Task: estimate the HSE06 result for the point defect Hf(Sc) in orthorhombic Y3ScO6 [Cmc2_1, orthorhombic] (1 out of 4).
Answer: substitution energy E_sub 2.22 eV

Task: estimate the r2SCAN-L result for Mg substituting for Mo in MoB [C2/c] (1 in 14) (remark: doubtful: it includes the strain energy of another functional's geometry).
Answer: substitution energy E_sub 0.85 eV

Q: What does HSE06 give for Bi substituting for Pb in PbS [P63/mmc] (1 in 18) (remark: doubtful: it includes the strain energy of another functional's geometry)?
A: The substitution energy E_sub is 1.15 eV.

Task: estimate the r2SCAN+rVV10 result for Ru substituting for Sn (3-fold site) in Sn3O4 [P21/c] (1 in 12).
Answer: substitution energy E_sub 4.06 eV

Task: estimate the r2SCAN result for the point defect Cs(Ba) in rhombohedral NaBa3RuO6 [R-3c, rhombohedral] (1 out of 12) (remark: not the ground state).
Answer: substitution energy E_sub 4.23 eV

Task: estimate the PBEsol result for Mo substituting for W in WCrMn4 [F-43m] (1 in 4).
Answer: substitution energy E_sub 0.07 eV

Task: estimate the HSE06 result for the point defect Pd(Cu) in tetragonal RuIrCuAl [P4mm, tetragonal] (1 out of 8).
Answer: substitution energy E_sub -0.66 eV

Q: What does PBEsol give for Sb substituting for Mg in Mg2Cd3STe4 [Cm] (1 in 6)?
A: The substitution energy E_sub is 3.17 eV.

Q: What does r2SCAN give for the point defect Al(Zn) in hexagonal HgZnTe2 [P6_3mc, hexagonal] (1 out of 8) (remark: doubtful)?
A: The substitution energy E_sub is 0.83 eV.

Task: estimate the MACE-MPA-0 (machine-learned potential) result for the point defect Ge(Ga) (site 1 of 2) in monoclinic CaGa4O7 [C2/c, monoclinic] (1 out of 8).
Answer: substitution energy E_sub 1.44 eV

Task: estimate the HSE06 result for the point defect Rh(Ti) in rocksalt titanium carbide (1 out of 16) (remark: doubtful: it includes the strain energy of another functional's geometry).
Answer: substitution energy E_sub 3.90 eV

Q: What does PET-OMAD-S (machine-learned potential) give for the point defect Ga(Al) (site 5 of 5) in monoclinic Al5P4Sb [Cm, monoclinic] (1 out of 25)?
A: The substitution energy E_sub is 0.16 eV.

Task: estimate the PET-OMat-S (machine-learned potential) result for the point defect Co(Ni) (next to 3 Al, 1 Cu, 3 Ni and 4 Ti) in trigonal Ti2Ni3CuAl2 [P3m1, trigonal] (1 out of 12).
Answer: substitution energy E_sub 0.22 eV

Q: What does LDA give for the point defect P(S) (site 4 of 4) in trigonal Hf2SnS4Se2 [P3m1, trigonal] (1 out of 16) (remark: doubtful: it includes the strain energy of another functional's geometry)?
A: The substitution energy E_sub is 2.57 eV.

Task: estimate the PBEsol result for the point defect Pd(Pt) (site 1 of 5) in tetragonal NbMnPt14 [P4/mmm, tetragonal] (1 out of 28).
Answer: substitution energy E_sub -0.21 eV

Task: estimate the PBEsol result for the point defect Bi(As) in trigonal BaZrAs2O8 [P-3, trigonal] (1 out of 6).
Answer: substitution energy E_sub 3.49 eV

Q: What does TM give for the point defect Sb(Bi) in rhombohedral CaScBi2 [R-3m, rhombohedral] (1 out of 14) (remark: doubtful: it includes the strain energy of another functional's geometry)?
A: The substitution energy E_sub is -0.40 eV.

Q: What does LDA give for Mg substituting for Na (site 3 of 3) in Na3InCl6 [R3] (1 in 9) (remark: doubtful: it includes the strain energy of another functional's geometry)?
A: The substitution energy E_sub is 0.56 eV.

Q: What does HSE06 give for In substituting for Si in Co2AlSi2 [P-3m1] (1 in 18) (remark: doubtful: it includes the strain energy of another functional's geometry)?
A: The substitution energy E_sub is 2.02 eV.

Q: What does r2SCAN+rVV10 give for the point defect Zr(Ta) (site 1 of 2) in trigonal MnTa2S4Se2 [P3m1, trigonal] (1 out of 8) (remark: not the ground state)?
A: The substitution energy E_sub is -0.83 eV.

Task: estimate the PET-OMat-S (machine-learned potential) result for the point defect Zr(Y) in orthorhombic Y2AuIn8 [Cmmm, orthorhombic] (1 out of 6).
Answer: substitution energy E_sub 1.11 eV

Task: estimate the HSE06 result for Li substituting for Cu (site 1 of 4) in PdAu2Cu4Sn5 [P3m1] (1 in 12) (remark: doubtful).
Answer: substitution energy E_sub -0.32 eV

Q: What does PBEsol give for the point defect Cu(Mg) (site 2 of 5) in hexagonal Mg15Sb [P-6m2, hexagonal] (1 out of 45)?
A: The substitution energy E_sub is 0.32 eV.

Task: estimate the r2SCAN+rVV10 result for the point defect Mn(Co) in CsCl-type cobalt monosilicide (1 out of 16) (remark: doubtful: it includes the strain energy of another functional's geometry).
Answer: substitution energy E_sub -0.30 eV

Q: What does HSE06 give for the point defect Cd(In) in triclinic CuInBrI3 [P1, triclinic] (1 out of 5) (remark: doubtful: it includes the strain energy of another functional's geometry)?
A: The substitution energy E_sub is 1.27 eV.

Task: estimate the mBEEF result for the point defect In(P) (site 2 of 5) in monoclinic beryllium diphosphide [C2/c, monoclinic] (1 out of 32) (remark: doubtful: it includes the strain energy of another functional's geometry).
Answer: substitution energy E_sub 2.54 eV

Task: estimate the PBEsol result for Al substituting for Sn in Pd2AuSnSb [P3m1] (1 in 6).
Answer: substitution energy E_sub -0.71 eV

Task: estimate the PBEsol result for the point defect Cd(Ga) (site 1 of 5) in orthorhombic InGa5P2As4 [Pmm2, orthorhombic] (1 out of 10).
Answer: substitution energy E_sub 1.20 eV

Task: estimate the LDA result for B at the Cu position in stannite Cu₂HgSnTe₄ (1 in every 8 substituted) (remark: doubtful: it includes the strain energy of another functional's geometry).
Answer: substitution energy E_sub 2.74 eV

Task: estimate the PBEsol result for the point defect Bi(S) (next to 3 Mo) in rhombohedral WMoS2Te2 [R3m, rhombohedral] (1 out of 8) (remark: doubtful: it includes the strain energy of another functional's geometry).
Answer: substitution energy E_sub 2.30 eV

Task: estimate the PBEsol result for the point defect Bi(Te) in tetragonal AgCuAl2Te4 [I-4, tetragonal] (1 out of 16).
Answer: substitution energy E_sub 1.56 eV

Task: estimate the MACE-MPA-0+D3(BJ) (machine-learned potential) result for the point defect Cd(Ta) (3-fold site) in hexagonal perovskite Ba5Ta4O15 (1 out of 4).
Answer: substitution energy E_sub 10.73 eV